When Sn$_3$Rh$_2$La$_9$ [P$\bar{3}$m1] is calculated with r²SCAN, the density is 6.647 g/cm³, the mean distance to the nearest neighbour is 2.935 Å, the lattice constant a is 7.526 Å, the lattice constant c is 9.229 Å and the mean distance from the Rh site to its 6 nearest neighbours is 2.731 Å.
We ran r²SCAN on SnY$_3$Mg$_2$ [P$\bar{3}$m1] and found that its density is 4.497 g/cm³, its mean distance to the nearest neighbour is 3.186 Å, its lattice constant a is 5.320 Å, its lattice constant c is 6.540 Å and its mean distance from the Sn site to its 8 nearest neighbours is 3.248 Å.
We ran r²SCAN on Ni$_7$Ti$_2$ [Fmmm] and found that its density is 8.058 g/cm³, its mean distance to the nearest neighbour is 2.334 Å, its lattice constant a is 4.432 Å, its lattice constant b is 8.111 Å, its lattice constant c is 11.62 Å and its mean distance from the Ni site to its first shell of neighbours is 2.550 Å.
We ran HSE06 on ordered Fr$_4$Zr$_{0.5}$Ti$_{0.5}$Te$_4$ [Amm2] and found that its density is 5.096 g/cm³, its mean distance to the nearest neighbour is 3.246 Å, its lattice constant a is 11.10 Å, its lattice constant b is 11.13 Å, its lattice constant c is 15.54 Å and its mean distance from the Ti site to its 4 nearest neighbours is 2.614 Å.
We ran r²SCAN on Co$_4$V$_3$NbSi$_4$ [Pm] and found that its density is 6.769 g/cm³, its mean distance to the nearest neighbour is 2.330 Å, its lattice constant a is 6.011 Å, its lattice constant b is 3.549 Å, its lattice constant c is 6.828 Å and its β of the conventional cell is 90.35 °.
When Sn2Hg2S3Te [R3m] is calculated with r²SCAN, the density is 5.505 g/cm³, the mean distance to the nearest neighbour is 2.662 Å, the lattice constant a is 4.191 Å, the lattice constant c is 51.30 Å and the mean distance from the Sn site to its first shell of neighbours is 2.931 Å.
When NbCr2B4 [Immm] is calculated with r²SCAN, the density is 6.526 g/cm³, the mean distance to the nearest neighbour is 1.974 Å, the lattice constant a is 3.007 Å, the lattice constant b is 3.090 Å, the lattice constant c is 13.15 Å and the mean distance from the Nb site to its 12 nearest neighbours is 2.385 Å.
When MnCo2In [Fm-3m] is calculated with r²SCAN, the density is 8.819 g/cm³, the mean distance to the nearest neighbour is 2.601 Å, the lattice constant a is 6.006 Å and the mean distance from the In site to its 8 nearest neighbours is 2.601 Å.